monoclinic HfO2 (P21/c), Sn on Hf's site next to W on Hf's site, charge -1, spin 1/2, about C1 symmetry / r2SCAN on HSE06 geometries (remark: this charge is never the stable one; may be spin-contaminated) / total net spin on hafnium atoms: -0.01 electrons / total net spin on oxygen atoms: -0.03 electrons / total net spin on tin atoms: -0.35 electrons / total net spin on tungsten atoms: 1.38 electrons